Simulation summary

## corundum-type titanium(III) oxide in R-3c, no. 167
HSE06 under pressure (with r2SCAN's cells and pressures) results
derivative of the minimum direct HSE06 bandgap with respect to ln V: 1.04 eV

## LaCuSiTe<sub>4</sub> in Ama2, no. 40
r2SCAN+rVV10 results
atomic volume: 30 Å³ per atom

## Mn5Fe in C2/m
r2SCAN results
net magnetic moment μ: 0.0 μB per atom

## NiPd<sub>2</sub>O<sub>5</sub> in P-3, no. 147
r2SCAN+U results
density: 7.04 g/cm3
signed distance to the hull of all other phases (positive above): 33 meV atom⁻¹

## ZnFeAl<sub>2</sub>Te<sub>6</sub> in R-3m, no. 166
r2SCAN+rVV10 results
density: 5.50 g/cm3
signed distance to the hull of all other phases (positive above): 137 meV atom⁻¹
cohesive energy: 3.19 eV per atom
N(E<sub>F</sub>): 0.31 per eV per atom

## W<sub>4</sub>Sb<sub>2</sub>Se<sub>11</sub> in R3, no. 146
optB86b-vdW results
net magnetic moment μ: 0.0 μB per atom

## Ti<sub>2</sub>Ge<sub>2</sub>O<sub>5</sub> in Pmma, no. 51
r2SCAN+U results
atomic volume: 13 Å³ per atom

## BaSrGa<sub>2</sub>Se<sub>5</sub> in P-1, no. 2
r2SCAN results
E<sub>f</sub>: -1.5 eV per atom

## AgAuCF<sub>6</sub> in P-1, no. 2
r2SCAN+rVV10 results
atomic volume: 13 Å³ per atom

## LaAl<sub>25</sub>O<sub>38</sub> in P-6m2, no. 187
HSE06 results
atomic volume: 9 Å³ per atom

## PdSiS3 in Pmma
HSE06 with spin-orbit coupling results
HSE06 direct–fundamental gap difference including SOC: 0.40 eV
E<sub>g</sub>(HSE06) − E<sub>g</sub>(HSE06+SOC): -0.01 eV

## Li<sub>7</sub>O<sub>3</sub> in P-3m1, no. 164
r2SCAN results
atomic volume: 10 Å³ per atom

## Ba<sub>3</sub>Sc<sub>2</sub>Cr<sub>2</sub>P<sub>2</sub>O<sub>5</sub> in I4/mmm, no. 139
r2SCAN results
atomic volume: 17 Å³ per atom

## Co<sub>7</sub>Ni in Fm-3m, no. 225
r2SCAN results
max. atomic moment: 1.99 μB
magnetisation μ<sub>0M</sub>: 1.86 T
Fermi-level spin polarization magnitude: 68 %
energy of the lowest non-ferromagnetic order relative to the ferromagnetic state: 115 meV per magnetic atom

## Mn<sub>2</sub>RuSn in Pmmn, no. 59
r2SCAN results
E<sub>f</sub>: -0.1 eV per atom

## C10N2SeF6 in P21
r2SCAN+D4 results
density: 2.42 g/cm3
signed distance to the hull of all other phases (positive above): 330 meV atom⁻¹

## Cr3BC in Cmcm
r2SCAN results
max. atomic moment: 1.04 μB
magnetisation μ<sub>0M</sub>: 0.00 T
Fermi-level spin polarization magnitude: 0.00 %
energy of the lowest non-ferromagnetic order relative to the ferromagnetic state: -34 meV per magnetic atom

## (110) CrCoAl<sub>2</sub> surface in P4/mmm, no. 123
PBEsol results
work function φ: 4.7 eV

## Mn4ZnGa3 in C2
r2SCAN results
remark: the magnetic order is undecided
max. atomic moment: 3.56 μB
magnetisation μ<sub>0M</sub>: 0.00 T
Fermi-level spin polarization magnitude: 0.00 %
energy of the lowest non-ferromagnetic order relative to the ferromagnetic state: -100 meV per magnetic atom

## Cu<sub>2</sub>Ru<sub>2</sub>O<sub>5</sub> in Pna2<sub>1</sub>, no. 33
r2SCAN results
net magnetic moment μ: 0.0 μB per atom

## AlPS<sub>4</sub> (aluminum thiophosphate) in P-42c, no. 112
diffusion Monte Carlo on cohesion (with LDA's fixed nodes, against r2SCAN+rVV10) results
DMC correction to the cohesive energy: -0.13 eV per atom

## CsZr<sub>3</sub>F<sub>13</sub> in P6<sub>3</sub>mc, no. 186
r2SCAN+rVV10 results
E<sub>f</sub>: -4.0 eV per atom

## LiAsSe2 in Cc, (310) surface
r2SCAN+rVV10 results
surface energy σ: 0.3 J m⁻²

## Ti<sub>3</sub>Cr<sub>2</sub>PdGe<sub>3</sub> in Amm2, no. 38
r2SCAN results
max. atomic moment: 2.38 μB
magnetisation μ<sub>0M</sub>: 0.22 T
Fermi-level spin polarization magnitude: 23 %
energy of the lowest non-ferromagnetic order relative to the ferromagnetic state: 19 meV per magnetic atom

## Sr3Y2P4 in Pmc21
r2SCAN results
atomic volume: 27 Å³ per atom

## LiTa3N4 in Pnnm, (211) surface
r2SCAN results
work function φ: 4.1 eV

## Li<sub>3</sub>In<sub>2</sub>Se<sub>4</sub>F in R-3m, no. 166
r2SCAN results
atomic volume: 22 Å³ per atom

## Cu<sub>8</sub>Cd<sub>2</sub>Fe<sub>4</sub>Sc<sub>2</sub>Sb<sub>2</sub>O<sub>21</sub> in P1, no. 1
r2SCAN+U results
remark: the magnetic order is undecided
net magnetic moment μ: 0.0 μB per atom

## Mg<sub>2</sub>MnAl<sub>3</sub> in Pmna, no. 53
r2SCAN results
atomic volume: 17 Å³ per atom

## ScAs<sub>3</sub>S<sub>6</sub> in C2/m, no. 12
the learned potential PET-MAD, at its own relaxed structure and not DFT's results
equilibrium volume predicted by a machine-learned interatomic potential: 22.93 Å³ per atom
MLFF-predicted E<sub>form</sub> after MLFF relaxation: -0.564 eV per atom
MLIP energy above competing phases (MLIP-relaxed structures): 106 meV atom⁻¹

## Pd<sub>2</sub>Si (palladium silicide) in I4/mmm, no. 139
r2SCAN results
E<sub>f</sub>: -0.6 eV per atom
measured: Pd2Si (P-62m): formation enthalpy -240 kJ/mol (298 K)

## VCrCo<sub>2</sub>Si<sub>2</sub> in P-62m, no. 189
r2SCAN results
bulk modulus K: 175 GPa